DFT (PBEsol) run on NiPd3Co4 (Amm2, #38), -3% (001) biaxial strain finished: N(E) within ~0.2 eV of EF = 0.972 states/eV per atom, spin polarization near the Fermi level = -69.78 %, largest atomic spin magnetic moment = 1.799 μB, ⟨σ∥⟩ (tension positive) = -10.70 GPa
DFT (LDA) run on SnTiS2Se2, 2D sheet (remark: doubtful) finished: work function = 5.99 eV
rev-vdW-DF2 run on GeSb2S2Te2 (R3m), at 6 GPa finished: cell volume per atom = 23.6 A^3/atom
DFT (r2SCAN) run on InKCs2I6 (Fm-3m, #225), -1.2% (001) biaxial strain finished: elastic strain energy = 1.514 meV atom⁻¹, ⟨σ∥⟩ (tension positive) = -0.398 GPa
PBEsol+SOC run on MoSSe, 2D sheet (remark: doubtful) finished: IP = 5.23 eV
DFT (r2SCAN) run on HfTi3Si2Ge2 (Pm), +2% uniaxial strain along [100], other dimensions held finished: N(E) within ~0.2 eV of EF = 0.264 states/eV per atom
DFT (r2SCAN) run on Al5CuPt2 (Pm, #6), -1.5% (010) biaxial strain finished: longest Cu bond length in the first coordination shell = 3.109 Å, relative change in the (010) interplanar spacing = 3.000 %
DFT (PBE) run on GeSiN2O (Cm, #8), +1.5% (001) biaxial strain finished: computed band-gap energy = 3.65 eV